DFT results

Compound & Symmetry & Case & experimental value & Method & Remark & Result \\
\hline
Ruddlesden–Popper Sr3Ti2O7 & I4/mmm & +2.25% shear strain between [100] and [001] & - & RS-DDH & - & calculated minimum direct band gap 4.062 eV \\
InGa2Al2P5 & No. 44 & - & - & PET-MAD-S 1.6 (machine-learned potential) & - & K_0 76 GPa \\
YCdGa & No. 186 & at 4 gigapascals & - & r2SCAN meta-GGA & - & minimum optical phonon frequency ω_min at the Γ point (imaginary modes negative) 102.8 cm^-1 \\
Zr2InAl & Cmmm & - & - & MS-PBEl & - & E_form -0.4 eV/atom \\
ScTi2InC & P4/mmm & - & - & WC & - & volume per atom 16 Å³/atom \\
Sn5STe4 & No. 166 & - & - & DFT-LDA & doubtful: it includes the strain energy of another functional's geometry & E_form -0.3 eV/atom \\
chalcopyrite AgGaS2 & I-42d & +1.5% biaxial strain in the (110) plane & unstrained AgGaS2 (chalcopyrite, I-42d): band gap = 2.75 eV & HSE06 hybrid DFT & - & calculated energy gap 2.2 eV \\
Rb4MgP2 & No. 166 & - & - & DFT (PBEsol) & - & effective mass of electrons 0.21 m_e \\